DFT results

organosilicate glass (SiCOH) with two methyl groups to three Si (modelled as Si27C18O45H54), reaction Si-CH3 + HF → Si-F + CH4 of one molecule with one Si-CH3 bond, at one 1.83 Å bond picked for a low transition state, with the attacked Si bonded to 3 O and 1 C, and the leaving C to 3 H and 1 Si at angles of 109°, 110° and 113° to the bond by PBE0-D3(BJ) on r2SCAN+rVV10 geometries (remark: the same calculation in r2SCAN+rVV10 missed its lab check on reaction energies; the glass is a bond-switching model) -> energy change on reaction (starting from the free gas and the empty glass, by-product lost to the gas phase, negative if energetically favoured) -1.42 eV
reaction Mo(PhEt)2* + O* → Mo(PhEt)* + cyclo[C(CH2CH3)(O)CHCHCHCHCH]* on Mo(321), PhEt: ethylbenzene by optB88-vdW//rev-vdW-DF2 (remark: this method puts whole depositions too far uphill) -> reaction energy with each species adsorbed separately 1.15 eV
reaction CNH* → NH* + C* on Mo/Si-terminated tetragonal MoSi2(110) by r2SCAN+rVV10//rev-vdW-DF2 (remark: not checked against measurements) -> reaction energy with each species adsorbed separately -1.32 eV
amorphous InGaZnO4 with 6.9 OH per nm², reaction O-H* + O-Sn(NMe2)3* → (O)2Sn(NMe2)2* + HNMe2 (later ligand exchange; following O-H* + Sn(NMe2)4 → O-Sn(NMe2)3* + HNMe2; the grafted Sn is bonded to two O of the surface), 1.16 nm² cell by RPBE//r2SCAN+rVV10 (remark: not checked against measurements; one patch of a glass that a learned potential made) -> energy change of reaction to the separated products at the most favorable site identified 0.14 eV